The reaction [C4H10O3P]* + Ru(tmm)(CO)3 → [C4H10O3P]Ru(tmm)(CO)2* + CO (Ru(tmm)(CO)3 = tricarbonyl(trimethylenemethane)ruthenium) at a full inhibitor layer of butylphosphonic acid (bound by BuPO3H2 + OH* → PC4H10O3* + H2O; 3.4 per nm²) on amorphous MoO3 with 4.1 OH/nm² (model of the native oxide on Mo) (cell footprint 1.46 nm²) was studied in r2SCAN+rVV10 (remark: an unconfirmed saddle; one patch of a glass that a learned potential made), where its reacting Ru–O bond distance at the saddle point equals 2.72 angstrom and its reacting Ru–C bond distance at the saddle point equals 2.75 angstrom.